Calculated properties

## GeCSi6 in Pm
PET-OMat-S (machine-learned potential) results
mixing enthalpy with respect to P2/m GeSi₃ and P2/m CSi₃: 17.94 meV atom⁻¹